Simulation summary

r²SCAN+rVV10 run on a free-standing (011) film of 8 cation layers cut from monoclinic (P21/c) HfO2, with 3 × (O added as a peroxide) on each face per 37 Å² cell (remark: not checked against measurements) finished: average Bader charge on the cations of cation plane 1, counting inwards from the surface (mean of the two sides) = 2.60 e, average Bader charge on the cations of cation plane 2, counting inwards from the surface (mean of the two sides) = 2.63 e, average Bader charge on the cations of cation plane 3, counting inwards from the surface (mean of the two sides) = 2.66 e, average Bader charge on the cations of cation plane 4, counting inwards from the surface (mean of the two sides) = 2.65 e
r²SCAN+rVV10 run on freestanding (001)-oriented tetragonal Hf₀.₅Zr₀.₅O₂ (P42/nmc) thin film with a thickness of 6 cation layers, cations ordered in alternating Hf and Zr planes, 1 HF added to each face of the 26 Å² surface cell, Miller indices for a 3.6 × 3.6 × 5.2 Å cell (remark: not checked against measurements; the film left that phase as it relaxed, and what it became depends on the search; sensitive to the arrangement of H) finished: average Bader charge on the cations of cation plane 1, counting from the surface of higher vacuum energy = 2.66 e, average Bader charge on the cations of cation plane 2, counting from the surface of higher vacuum energy = 2.66 e, average Bader charge on the cations of cation plane 3, counting from the surface of higher vacuum energy = 2.66 e, average Bader charge on the cations of cation plane 4, counting from the surface of higher vacuum energy = 2.66 e, average Bader charge on the cations of cation plane 5, counting from the surface of higher vacuum energy = 2.66 e, average Bader charge on the cations of cation plane 6, counting from the surface of higher vacuum energy = 2.67 e
r²SCAN+rVV10 run on freestanding Al₂O₃ thin film with (100) surfaces and 6 cation layers derived from the bulk θ structure (C2/m), each face with 1 O swapped for 2 Cl apiece per 33 Å² cell, 2 × 1 lateral supercell, indexing cell 11.8 × 2.9 × 5.6 Å (remark: not checked against measurements) finished: average Bader charge on the cations of cation plane 1, counting inwards from the surface (mean of the two sides) = 2.49 e, average Bader charge on the cations of cation plane 2, counting inwards from the surface (mean of the two sides) = 2.50 e, average Bader charge on the cations of cation plane 3, counting inwards from the surface (mean of the two sides) = 2.50 e
r²SCAN+rVV10 run on unsupported (210) thin film of brookite-phase TiO₂ with 4 cation layers, HF adsorbed on both surfaces at 4 per 73 Å² each, indexed to lattice parameters 9.2, 5.4 and 5.1 Å (remark: not checked against measurements) finished: average Bader charge on the cations of cation plane 1, counting inwards from the surface (mean of the two sides) = 2.38 e, average Bader charge on the cations of cation plane 2, counting inwards from the surface (mean of the two sides) = 2.35 e
r²SCAN+rVV10 run on a free-standing (100) film of 6 cation layers cut from cubic (fluorite, Fm-3m) CeO2, with 1 × (O replaced by NH) on each face per 29 Å² cell (remark: not checked against measurements) finished: average Bader charge on the cations of cation plane 1, counting inwards from the surface (mean of the two sides) = 2.28 e, average Bader charge on the cations of cation plane 2, counting inwards from the surface (mean of the two sides) = 2.38 e, average Bader charge on the cations of cation plane 3, counting inwards from the surface (mean of the two sides) = 2.38 e